DFT results

MACE-MPA-0 (machine-learned potential) gives Ag6Al5InO12 (space group P-31m) an atomic volume of 12.1 Å³/atom.
PBE predicts that a neutral antimony-site vacancy (VSb) (8-fold site) in tetragonal AgTa2Sb3 (space group P-4m2, no. 115) (vs. pure elements, 24 atoms/cell) (remark: doubtful: it includes the strain energy of another functional's geometry) has a formation enthalpy of 2.02 eV.